DFT results

We ran GGA-PBEsol on Ta2Ir (I4/mmm, No. 139) and found that its enthalpy of formation is -0.3 eV per atom.
When Sc2SiGeTe6 (R3, No. 146) is calculated with LDA, the average volume per atom is 29 Å^3/atom.